First-principles data

compound	space group	case	measured	functional	remark	result
Mg2CaLi	P4/mmm	+3.6% biaxial strain in the (001) plane	-	PBE+D3(BJ)	-	V/N 25.4 Å³/atom
LuScO3	R-3c	-	-	PBE	-	ΔHf -3.29 eV per atom
Co2PtNi2	R3m	-	-	SevenNet-l3i5 (machine-learned potential)	-	G_VRH 75.51 GPa; Young's modulus E in the Hill approximation 195.7 GPa; elastic tensor component C11 321.3 GPa; elastic tensor component C12 147.3 GPa; elastic tensor component C13 76.43 GPa; elastic tensor component C33 233.3 GPa
bcc indium metal	-	-	-	PBE	doubtful	energy difference ΔE with respect to the Pm-3m phase -74.33 meV per atom
nickel	Fm-3m	-1% biaxial strain in the (111) plane	unstrained Ni (Fm-3m): saturation moment per atom = 0.6 μB (bulk value)	PBE	-	magnetization M 0.61 μ_B/atom
CdBeSSe	R3m	-	-	LDA	-	electron effective mass 0.18 m_e
BiHg2Cl	R3m	-	-	r²SCAN+D4	-	D(E) averaged from about 0.2 eV below to about 0.2 eV above EF 0.191 states/eV per atom
ordered KTa0.5Nb0.5O3	Fm-3m	-	-	PBE	-	electron effective mass 0.40 m_e